Calculated properties

## tetragonal AlGaGe2Ta8 (No. 89), +2.4% biaxial strain parallel to (001)
r²SCAN results
volume: 17.3 Å³/atom

## Na2BaP2 (I4/mmm)
GGA-PBEsol results
volume: 24.2 Å³/atom

## orthorhombic B2Fe2Ga (No. 65)
MACE-MPA-0 (machine-learned potential) results
volume: 9.0 Å³/atom

## orthorhombic Na2P2PdPtS8 (No. 69)
GGA-PBEsol results
volume: 23.1 Å³/atom